DFT results

Compound & Symmetry & Case & Functional & Energy difference ΔE with respect to the R3m arrangement having 29% dissimilar-atom pairs [meV per atom] \\
\hline
As7 Ga3 In4 & R3m, No. 160 & R3m atomic arrangement with 43% mixed pairs & PET-OMAD-S+D3(BJ) (machine-learned potential) & -0.064 \\